mixed H/Br-terminated Ge(100)-(2×1), made from the one-H-per-dimer-atom surface by replacing 6.3 H per nm² with Br, removal of one surface atom as GeBr4(g), 1.28 nm² surface cell / r2SCAN+rVV10 (remark: not checked against measurements; an upper bound) / ΔE_removal at the most favorable site found, with any ligands drawn from the surface: 4.89 eV
interstitial F in the Mo(111) subsurface, 9.7 F/nm² adlayer (5 per cell), weakest-bound atom placed in its most stable position 2.15 to 4.3 Å beneath the surface, all others adsorbed / BEEF-vdW on rescaled rev-vdW-DF2 geometries (remark: the same calculation in rev-vdW-DF2 missed its lab check on pure metals; metastable, as a structure with another adatom moved lies lower) / energy relative to the F adatom: 4.95 eV
a-InZnO (In:Zn = 2:1), O atom (bonded to 1 In and 3 Zn; 2.84 Å from the defect) at interstitial H (charge +1; as a hydroxyl; nearest metals Zn at 2.4 Å, In at 2.6 Å, In at 2.7 Å, In at 2.7 Å and Zn at 3.0 Å) / r2SCAN meta-GGA (remark: such values missed their lab check; a learned potential made the glass; includes a lasting rearrangement of the glass) / ¹⁷O quadrupole coupling constant (C_Q): 4.70 MHz / quadrupolar asymmetry: 0.36
amorphous In-Ga-Zn oxide (In:Ga:Zn = 4:2:3), In atom (with a share of the trapped electrons; neighbours O at 2.16, 2.19, 2.24 and 2.24 Å; nearest metal In at 3.16 Å; 1.96 Å from the defect) at an O vacancy holding one H (charge -1; as H on metal; the missing O was bonded to 3 In and 1 Zn; nearest metals In at 2.0 Å, In at 2.0 Å, Zn at 2.3 Å, In at 2.7 Å and Zn at 3.2 Å) / r2SCAN meta-GGA (remark: not checked against measurements; a learned potential made the glass; it may ionize in a larger cell; metals trap two of the electrons, and in HSE06 such forms are almost never as stable as charge +1; without the cell's charged background, about 0.2 eV higher per unit of positive charge; with the core hole its sign may differ) / In 1s binding energy shift in the initial-state approximation, relative to the In mean in the pristine film: -0.13 eV / initial-state In 1s core-level binding energy shift relative to the same atom in the defect-free structure: 0.02 eV
Ru-substituting Cu at the [001] symmetric tilt Σ5 (210) grain boundary in CsCl-type RuAl, Γ = 1/1.19 atoms/nm² / GGA-PBEsol (remark: not checked against measurements) / energy of the solute at its most stable segregation site minus that on a substitutional site in bulk RuAl: -0.01 eV
amorphous SiO2 with 4.1 OH per nm², C atom (in C3H7O2V; bonded to H, O and 2 C) of the adsorbed product of the step O-H* + O-VO(OiPr)2* → (O)2VO(OiPr)* + iPrOH (earlier: VO(OiPr)3 binds at O-H and loses OiPr as iPrOH), coverage 0.69 per nm² / r2SCAN+rVV10 (remark: one small patch, and a learned potential made the glass; the surface is metastable, as it has a lower form; the product may have lower forms) / bond distance R(C–H): 1.09 Å / bond distance R(C–O): 1.46 Å / C-C bond distance: 1.51 Å / vertical position with respect to the top non-H surface atom prior to adsorption: 2.4 Å
a-InGaO (In:Ga = 1:5), O atom (bonded to 1 In and 2 Ga; 3.86 Å from the defect) at an O vacancy holding two H (charge +2; as one H on metal and a hydroxyl; the missing O was bonded to 1 In and 2 Ga; nearest metals Ga at 1.8 Å, Ga at 1.9 Å, In at 2.3 Å, Ga at 3.1 Å and Ga at 3.3 Å) / r2SCAN meta-GGA (remark: not checked against measurements; a learned potential made the glass; without the cell's charged background, about 0.2 eV higher per unit of positive charge; with the core hole its sign may differ) / O 1s binding energy shift in the initial-state approximation, relative to the O mean in the pristine film: 0.21 eV / initial-state O 1s core-level binding energy shift relative to the same atom in the defect-free structure: 0.09 eV
AcOH-assisted H₂O cleavage of the Si-N bond of SiF3-N(SiH3)2 in water (Si₃N₄ cluster model), associative attack at 1 molar etchant, with 3 more water molecules included explicitly / LC-ωPBE-D3(BJ)/SMD//B3LYP-D4 (remark: this method missed its lab check; the change with temperature is unreliable; ωB97M-V's Si-N barriers are far below those from measured etch rates) / base-10 logarithm of the per-bond Eyring rate in s⁻¹ at 80 °C and an etchant concentration of 1 mol L⁻¹: 5.4